gallium phosphide (GaP), Si replacing P, charge 0, spin 1/2, about Cs symmetry, nucleus: P with 4 Ga at 2.36 to 2.39 Å, 3.82 Å from the atom with the most spin, mean of 2 alike
functional: PBEsol on HSE06 geometries
remark: probably depends on the cell's size; sensitive to the k-mesh; the isotropic part lacks core polarization; in a test radical the isotropic part was over 25% off the all-electron value
isotropic ³¹P hyperfine coupling constant: 17.8 MHz
anisotropic part of the ³¹P hyperfine tensor, (A∥ − a_iso)/2: 16.1 MHz